DFT results

Formula, Symmetry, Functional, λ at the reflectance dip [nm], Reflectance at the dip minimum [%]
NiGaSi, "P4/nmm, no. 129", r²SCAN, 580, 32
HfPdZn₁₁, "C2/m, no. 12", r²SCAN, 470, 53
Y₂PdSi, "Amm2, no. 38", r²SCAN, 720, 46
NbRuPd₂, "P4/mmm, no. 123", r²SCAN, 430, 63
Sc2Pd4GaAl, P4/mmm, r²SCAN, 530, 28
Zr₂CoGa₈, "P4/mmm, no. 123", r²SCAN, 460, 51
BaNiAs2, Cmcm, r²SCAN, 400, 35
AgNbS₂, "P6₃/mmc, no. 194", r²SCAN, 490, 25
CaMg4Ge2, P42/mnm, r²SCAN, 410, 56
BaRhPF, "P4/nmm, no. 129", r²SCAN, 470, 26
Zr6InAl, P4/mmm, r²SCAN, 640, 54
LaNb₂Ge₂, "I4/mmm, no. 139", r²SCAN, 470, 49
Y₄Mg₃, "I4/mmm, no. 139", r²SCAN, 630, 54
Y₂Al₃Si, "Pmm2, no. 25", r²SCAN, 420, 48
Y₂Ir₃Zn, "R3̄m, no. 166", r²SCAN, 570, 51
MgZn2Ga, P4/mmm, r²SCAN, 720, 79
Sc3PTe2, C2/c, r²SCAN, 650, 23
Ba2Pt6InGa, R-3m, r²SCAN, 580, 48
LaNiSi, P-6m2, r²SCAN, 430, 39
Zr2PdN, Cmcm, r²SCAN, 400, 39
Cu₅PdS₄, "Pmmn, no. 59", r²SCAN, 520, 18
Hf₃VIr₁₂, "P4/mmm, no. 123", r²SCAN, 400, 51
YbCo₂Si₂, "I4/mmm, no. 139", r²SCAN, 480, 39
LaAgIn6, P4/mmm, r²SCAN, 620, 63